{"formula": "AuAlTe", "sg": "C2/m", "xc": "r²SCAN+rVV10", "nearest-neighbour Au–Al distance [Å]": 2.53, "nearest-neighbour Al–Te distance [Å]": 2.66}
{"formula": "Ag₅Al₇", "sg": "Pmm2", "xc": "DFT-r2SCAN", "interband ε2 at 3 eV": 11, "interband ε2 at 5 eV": 2.9}
{"formula": "Li2PtGa", "sg": "F-43m", "xc": "DFT-r2SCAN", "interband ε2 at 3 eV": 5.0, "interband ε2 at 5 eV": 3.9}
{"formula": "Cu₂SO₄ (dicopper sulfate)", "sg": "C2/c", "xc": "DFT-r2SCAN", "average Bader charge of Cu [e]": 0.74, "average Bader charge of S [e]": 4.02, "average Bader charge of O [e]": -1.37}
{"formula": "Sc₂RhIn", "sg": "P4/mmm", "xc": "DFT-r2SCAN", "interband ε2 at 3 eV": 9.9, "interband ε2 at 5 eV": 12}
{"formula": "RaHg₅", "sg": "P6/mmm", "xc": "DFT-r2SCAN", "ρλ figure of merit along the worst transport axis [×10⁻¹⁶ Ω m²]": 28.3}
{"formula": "AgCrTe₄", "sg": "P2/m", "xc": "r²SCAN+rVV10", "elastic modulus c44 [GPa]": 19.2, "elastic modulus c55 [GPa]": 26.5, "elastic modulus c66 [GPa]": 23.3, "elastic modulus c15 [GPa]": 4.1, "elastic modulus c25 [GPa]": -16.8, "elastic modulus c35 [GPa]": 4.0}
{"formula": "Li₂MnSbSe₄", "sg": "P2/m", "xc": "DFT-r2SCAN", "nearest-neighbour Mn–Se distance [Å]": 2.65, "nearest-neighbour Li–Se distance [Å]": 2.70, "nearest-neighbour Sb–Se distance [Å]": 2.79}